r2SCAN+U run on triclinic O9SnV3 [P-1, triclinic] finished: density = 3.81 g/cm³, energy above competing phases = 27 meV/atom
r2SCAN+rVV10 run on trigonal In2S5Sr2 [P-3m1, trigonal] finished: density = 3.88 g/cm³, energy above competing phases = 96 meV/atom, cohesive energy = 4.20 eV/atom
r²SCAN run on orthorhombic Ca2N2Pt [Immm, orthorhombic] finished: density = 6.73 g/cm³, energy above competing phases = 150 meV/atom, cohesive energy = 4.59 eV/atom
r2SCAN+U run on triclinic O10SrV4 [P-1, triclinic] finished: density = 3.89 g/cm³, energy above competing phases = -8 meV/atom
r²SCAN run on orthorhombic Co5Fe [Cmmm, orthorhombic] finished: density = 8.83 g/cm³, energy above competing phases = 59 meV/atom, cohesive energy = 4.73 eV/atom, states at Fermi level = 0.57 per eV per atom
r²SCAN run on orthorhombic BiCaLi [Pnma, orthorhombic] finished: density = 5.45 g/cm³, energy above competing phases = -80 meV/atom, cohesive energy = 2.95 eV/atom
r²SCAN run on orthorhombic TcU2 [Cmmm, orthorhombic] finished: density = 16.93 g/cm³, energy above competing phases = 141 meV/atom, cohesive energy = 5.70 eV/atom, states at Fermi level = 1.54 per eV per atom
r2SCAN+rVV10 run on monoclinic Bi2SeY3 [C2/m, monoclinic] finished: density = 7.38 g/cm³, energy above competing phases = 19 meV/atom, cohesive energy = 4.89 eV/atom, states at Fermi level = 0.32 per eV per atom
r²SCAN run on monoclinic MgNa4Se6Si2 [C2, monoclinic] finished: density = 3.50 g/cm³, energy above competing phases = -15 meV/atom, cohesive energy = 3.48 eV/atom; vs experimental value: density 3.506 g/cm³ (monoclinic, from X-ray cell)
r²SCAN run on Th5AsS4 [Immm] finished: density = 9.36 g/cm³, energy above competing phases = 9 meV/atom, cohesive energy = 6.38 eV/atom, states at Fermi level = 0.62 per eV per atom
r²SCAN run on orthorhombic SiTaZr [Pnma, orthorhombic] finished: density = 9.27 g/cm³, energy above competing phases = -44 meV/atom, cohesive energy = 6.89 eV/atom, states at Fermi level = 0.53 per eV per atom
r2SCAN+rVV10 run on monoclinic Co7Fe3 [C2/m, monoclinic] finished: density = 8.66 g/cm³, energy above competing phases = 17 meV/atom, cohesive energy = 5.09 eV/atom, states at Fermi level = 0.70 per eV per atom
r²SCAN run on tetragonal RuZn3 [I4/mmm, tetragonal] finished: density = 9.11 g/cm³, energy above competing phases = -30 meV/atom, cohesive energy = 2.84 eV/atom, states at Fermi level = 0.20 per eV per atom
r²SCAN run on orthorhombic Cu5Ge3La2 [Ibam, orthorhombic] finished: density = 7.58 g/cm³, energy above competing phases = 51 meV/atom, cohesive energy = 4.37 eV/atom, states at Fermi level = 0.48 per eV per atom
r2SCAN+rVV10 run on orthorhombic ScSrTe4Y [Pnma, orthorhombic] finished: density = 5.37 g/cm³, energy above competing phases = 1 meV/atom, cohesive energy = 4.63 eV/atom
r²SCAN run on antiperovskite CLa3Pb finished: density = 7.34 g/cm³, energy above competing phases = -31 meV/atom, cohesive energy = 5.03 eV/atom, states at Fermi level = 0.49 per eV per atom
r2SCAN+rVV10 run on orthorhombic silicon disulfide [Ibam, orthorhombic] finished: density = 2.10 g/cm³, energy above competing phases = 7 meV/atom, cohesive energy = 4.40 eV/atom; vs experimental value: density 2.04 g/cm³ (orthorhombic), cohesive energy 4.21 eV per atom (heats of formation)
r²SCAN run on C14 Ir2Mg finished: density = 14.03 g/cm³, energy above competing phases = 19 meV/atom, cohesive energy = 5.62 eV/atom, states at Fermi level = 0.73 per eV per atom
r²SCAN run on tetragonal Co3MoTi4 [P4/mmm, tetragonal] finished: density = 6.97 g/cm³, energy above competing phases = 14 meV/atom, cohesive energy = 5.14 eV/atom, states at Fermi level = 0.43 per eV per atom
r²SCAN run on orthorhombic N3TiY2 [Immm, orthorhombic] finished: density = 5.81 g/cm³, energy above competing phases = 156 meV/atom, cohesive energy = 6.35 eV/atom, states at Fermi level = 0.26 per eV per atom
r2SCAN+rVV10 run on Ca4Se3 [R-3m] finished: density = 3.29 g/cm³, energy above competing phases = 49 meV/atom, cohesive energy = 4.38 eV/atom, states at Fermi level = 0.14 per eV per atom
r²SCAN run on hexagonal LaNi2Rh3 [P6/mmm, hexagonal] finished: density = 9.75 g/cm³, energy above competing phases = 4 meV/atom, states at Fermi level = 0.94 per eV per atom
r2SCAN+rVV10 run on Sr2Ca3Bi4 [P21/c] finished: density = 6.22 g/cm³, energy above competing phases = -16 meV/atom, cohesive energy = 3.37 eV/atom
r²SCAN run on CuGa5S8 [C2] finished: density = 3.84 g/cm³, energy above competing phases = -3 meV/atom, cohesive energy = 3.77 eV/atom